HfZr3VO10 in No. 160 by PBEsol => magnetic moment per atom 0.1 μB/atom
MnRu2PtNi4 in No. 123 by r²SCAN => magnetic moment per atom 1.3 μB/atom
RbErS2 in No. 166 by r2SCAN0 => magnetic moment per atom 0.8 μB/atom
RbMgCrCl6 in No. 149, in the unit cell of RbMgCrBr6 by M08-HX => magnetic moment per atom 0.3 μB/atom
VFeGaC in P-3m1 by LDA => magnetic moment per atom 0.3 μB/atom
RuCo5Cu2 in Immm by LDA => magnetic moment per atom 1.0 μB/atom
TiMn2S6 in No. 12, under an applied pressure of 2 GPa by r2SCAN-L => magnetic moment per atom 0.6 μB/atom
Fe5Ga2Ge in No. 139 by r²SCAN => magnetic moment per atom 1.3 μB/atom
MnAl2TiO6 in No. 146, under biaxial strain of +0.5% in the (0001) plane by LC-ωPBE (remark: not the ground state) => magnetic moment per atom 0.5 μB/atom
CrSnS2 in No. 166, 120° spin spiral by PBEsol => magnetic moment per atom 0.0 μB/atom
TaV2MoO6 in R3, +1.6% biaxial strain in the (0001) plane by HSE06 (remark: doubtful: the cells may differ in a second way, such as a distortion that only some of them made, so their differences needn't come from the stated change) => magnetic moment per atom 0.3 μB/atom
Sr2LaFe3O9 in No. 164 by HSE06 => magnetic moment per atom 0.9 μB/atom
La2Mn2O5 in No. 55, shear strain of +3% between the [001] and [010] directions by PBEsol => magnetic moment per atom 0.8 μB/atom
InCoGaF6 in No. 5 by rMS-RPBEl => magnetic moment per atom 0.3 μB/atom
C12H10CuN12 in P-1, +1.5% biaxial strain in the (001) plane by AK13 => magnetic moment per atom 0.0 μB/atom
Mn2PtNiN in No. 123, under an applied pressure of 10 GPa by PBEsol => magnetic moment per atom 1.1 μB/atom